According to ωB97X-D3(BJ), the transition state of the gas-phase reaction Si(CH3)2(N(CH3)2)2 + Si(CH3)(OSiH3)3 → Si(CH3)3(N(CH3)2) + Si(OSiH3)3(N(CH3)2) (singlet path; second reactant: a molecular model of a methyl; surface modeled: a low-k organosilicate) has a magnitude of the imaginary frequency of 240 cm-1 and a total Hirshfeld charge on the first reactant's atoms of 0.15 e. According to ωB97X-D3(BJ), the MoCl4 + Zn(C2H5)2 → Mo(C2H5)Cl3 + Zn(C2H5)Cl ligand-exchange transition state in the gas phase (triplet path) has a magnitude of the imaginary frequency of 87 cm-1, a Mo-Zn distance (additional bond between the two reactants) of 2.75 Å, a Mo-Zn Mayer bond order (additional bond between the two reactants) of 0.17, a total Hirshfeld charge on the first reactant's atoms of -0.16 e and a net spin population on the first reactant's atoms of 1.91. According to ωB97X-D3(BJ), the transition state of the gas-phase reaction Al(CH3CH(CH3)O)(CH3)2 + cyclo[OSiH2OSiH2] → Al(OSiH2OSiH2CH3)(CH3CH(CH3)O)(CH3) (singlet path; second reactant: a molecular model of a siloxane ring of two Si; surface modeled: silica) has a magnitude of the imaginary frequency of 180 cm-1, a Al-Si distance (additional bond between the two reactants) of 2.84 Å, a Al-Si Mayer bond order (additional bond between the two reactants) of 0.12 and a total Hirshfeld charge on the first reactant's atoms of 0.12 e. At the ωB97X-D3(BJ) level, the transition state of the gas-phase protolysis Rh(Me-amd)(CO)2 + HCl → RhCl(CO)2 + HMe-amd (singlet path; HMe-amd: N,N'-dimethylacetamidine, Me-amd: N,N'-dimethylacetamidinate) shows a magnitude of the imaginary frequency of 47 cm-1 and a total Hirshfeld charge on the first reactant's atoms of 0.42 e.